HSE06 hybrid DFT gives K₁₀MgSc₈GeS₂₀ [P2] a net magnetic moment μ of 0.00 μB per atom.
r²SCAN+rVV10 predicts that AlHTe [C2/m] has a formation energy per atom of -0.31 eV/atom.
r2SCAN meta-GGA gives Ni₃Al₄Ge₃ [Im-3m] a bulk modulus B_0 of 119 GPa.
r²SCAN+rVV10 gives AgAuCF₆ [P6₃mc] a formation energy per atom of -1.39 eV/atom.
r2SCAN meta-GGA gives the (1 1 2) face of Li₂Hf₂IrPtAlSn [I2₁2₁2₁] (remark: may be polar) a surface energy σ of 1.70 J m-2.
r2SCAN meta-GGA predicts that the (1 2 1) face of Sr₂ReO₄ [I4/m] has a surface energy σ of 0.71 J m-2.
r2SCAN meta-GGA predicts that the (0 0 1) face of LiVTe₂ [C2/m] has a surface energy σ of 0.39 J m-2.
r2SCAN meta-GGA predicts that Mg₃VO₄ [R-3m] has an energy gain ΔE of the spin-spiral (SS) state vs. the lowest collinear state of 2.8 meV per magnetic atom, a spin rotation per unit length along the spiral propagation direction of 404 ° per nm, a spin-spiral period length 2π/q of 9 Å and a deviation from collinearity of the nearest mutually rotated spins in the spin spiral of 60 degrees.
r2SCAN meta-GGA predicts that yttrium orthoaluminate [Cmcm] has a shear elastic modulus of 132 GPa and a Young's modulus of 329 GPa.
As measured, LaAlO3 (rhombohedral perovskite, R-3c) has a density of 6.51 g/cm³. r2SCAN meta-GGA predicts that cubic LaAlO3 [Pm-3m] has a ρ_calc of 6.54 g/cm^3, a signed distance to the hull of all other phases (positive above) of -67 meV atom⁻¹ and a cohesive energy of the solid of 6.82 eV/atom.
r²SCAN+rVV10 gives Ru2WO7 [P21] an average volume per atom of 10.9 Å3/atom.
r²SCAN+rVV10 predicts that KAuTe [P63/mmc] has a bulk modulus B_0 of 34 GPa.
r²SCAN+DMFT at 600 K with a fixed double counting predicts that Mn₂AlC [R-3m] (double counting: fixed, bands: r2scan, kelvin: 600) has a magnetic-ion share of the DMFT DOS at the gap edge where that share is smaller (0 if gapless or if a wide band sets the gap) of 0.00 %.
r2SCAN meta-GGA predicts that the (1 0 1) face of NaAlTe₂ [C2] has a surface energy σ of 0.05 J m-2.
r2SCAN meta-GGA predicts that HfTiMnC [P4mm] has an average volume per atom of 14.1 Å3/atom.
r2SCAN meta-GGA predicts that CaIr₂O₅ [P2₁/m] (remark: the magnetic order is undecided) has a maximum atomic magnetic moment μ_max of 0.29 μB, a saturation magnetic polarisation J_s of 0.00 T, a magnitude of the spin polarisation P at the Fermi energy of 0.00 % and an E(lowest non-FM order) − E(FM) of -3 meV per magnetic atom.